DFT (PBEsol) run on rhombohedral CaCdSe2 in R-3m, using the CaMgSe2 cell parameters finished: lowest optical-branch frequency at the BZ center (negative for an imaginary mode) = 101.6 1/cm